crystal; symmetry; case; method; formation energy in the +1 charge state with the Fermi level at the valence band maximum [eV]; formation energy in the 0 charge state with the Fermi level at the valence band maximum [eV]; formation energy in the -1 charge state with the Fermi level at the valence band maximum [eV]
Sn2Cd2AsP3; C2, No. 5; H interstitial (H_i), in the growth that favours it most; r2SCAN+rVV10 with HSE06 band edges; 0.69; 1.65; 2.83